At the r2SCAN+rVV10 level, a substitutional iron impurity at the cobalt site in stannite-type Cu2CoSnS4 (site fraction 1/4) shows a calculated largest eigenvalue gap in the neighborhood of the Fermi level of 0.240 eV and a calculated energy gap between occupied and unoccupied states of 0.240 eV. According to DFT (PBE), a substitutional bismuth impurity at the germanium site (site 1 of 2) in SnGe2Si3N8 [No. 6] (site fraction 1/4) has a calculated largest eigenvalue gap in the neighborhood of the Fermi level of 0.853 eV and a calculated energy gap between occupied and unoccupied states of 0.000 eV.